formula & space group & case & experiment & theory & remark & result \\
\hline
TiCu₂Al & #225 & biaxial ε∥ = +1%, (110) plane & - & DFT (PBEsol) & - & lowest zone-center optical phonon frequency (negative if imaginary) 132.8 cm^-1 \\
9R-BaRuO₃ & #166 & uniaxial [0001] strain of -0.8% & - & r2SCAN meta-GGA & - & average lateral strain 0.211 % \\
Y₂CuSn & #123 & - & - & r2SCAN meta-GGA & - & E_form -0.5 eV/atom \\
AlAs & - & biaxial ε∥ = -0.5%, (111) plane & unstrained AlAs (F-43m): density = 3.79 g/cm³ (298 K); unstrained AlAs (zincblende, F-43m): a = 5.661 Å (298 K) & r2SCAN meta-GGA & - & length of lattice vector a 5.662 Å; density 3.729 g/cm³; mean nearest-neighbour (NN) spacing 2.450 Å; shortest Al–neighbor distance in the first coordination shell 2.450 Å; distance from aluminum to the furthest atom in its first coordination sphere 2.457 Å; out-of-plane strain normal to (111) 0.241 % \\
CdSc₂O₄ & #111 & - & - & DFT (PBEsol) & - & static dielectric constant 8 \\
GeSSe & I212121 & - & - & GLLB-SC & - & effective mass of electrons 0.74 m₀ \\
CsRb₂Au₃Bi₂ & #166 & - & - & PET-OMAD-S+D3(BJ) (machine-learned potential) & without LO-TO splitting & ω_max(Γ) 171 cm^-1 \\
Sr₂Sn₄SbAs₃ & #8 & - & - & DFT (PBEsol) & - & incompressibility 45 GPa \\
Mo₂NbSi₂ & #127 & - & - & DFT (PBEsol) & - & lowest zone-center optical phonon frequency (negative if imaginary) -94.53 cm^-1 \\
Y₂Zn₄AlGa₃ & #21 & - & - & r2SCAN meta-GGA & - & lowest zone-center optical phonon frequency (negative if imaginary) 62.22 cm^-1 \\
MoAgNi2 & I-4m2 & - & - & DFT (PBEsol) & - & lowest zone-center optical phonon frequency (negative if imaginary) 159.7 cm^-1; ρab (phonon-limited, 300 K) 22.00 μΩ·cm; phonon-limited resistivity along the c axis at 300 K 78.81 μΩ·cm; electron-phonon coupling strength λ 0.320; 300 K electron mean free path 4.236 nm \\
NaGeP & R3m & - & - & DFT (PBEsol) & - & effective mass of electrons 0.27 m₀ \\